First-principles data

crystal & symmetry & system & experiment & theory & remark & result \\
\hline
SrSi2 & P4332 & (001) surface, 9.7 Å film & - & revTPSS & - & electron work function 3.5 eV \\
BaSrF4 & R-3m & (11-20) surface, 8.6 Å film & - & revTPSS & - & electron affinity 0.7 eV \\
AuCoZr₄ & I422 & (100) surface plane, 10.0 Å slab & - & GGA-PBE & - & electron work function 3.1 eV \\
MgO₂Zn & I4₁/amd & (001) surface plane, 6.5 Å slab & - & DFT-LDA & - & ionisation energy 5.0 eV \\
CuAu-type BiNa & - & (110) surface plane, 7.2 Å slab & - & r²SCAN & doubtful: it includes the strain energy of another functional's geometry & surface energy per unit area 0.4 J m-2 \\
In5As3Sb2 & Cm & neutral In vacancy (site 1 of 5), 30-atom cell, from the pure elements & - & GGA-PBEsol & - & formation energy E_f 2.0 eV \\
In₃Na₂Sn₃ & Pmmm & - & - & PBE+D3(BJ) & - & calculated band gap 0.0 eV \\
Hf₃S₅Te & - & neutral point defect v_Hf (6-fold site) in a sheet, 27-atom simulation cell & - & GGA-PBE & - & calculated width of the largest electronic gap close to E_F 0.861 eV; calculated E_gap (HOMO-LUMO) 0.861 eV \\
AlGaIn₂O₆ & P6̄m2 & neutral point defect Hᵢ, 30-atom simulation cell, with respect to the elemental phases & - & GGA-PBEsol & doubtful & formation energy E_f 1.4 eV \\
A-type O₃Y₂ & P3̄m1 & (0001) surface plane, 11.6 Å slab & O3Y2 (Ia-3): electron affinity = 1.84 eV & BLYP & - & electron affinity 1.9 eV \\
AlGaO₃ & R3m & atomically thin sheet, 1-layer & - & DFT-LDA & doubtful & ionisation energy 9.0 eV \\
CaGe & Cmcm & (001) surface plane, 3.9 Å slab & - & GGA-PBE & doubtful: it includes the strain energy of another functional's geometry & surface energy per unit area 0.7 J m-2 \\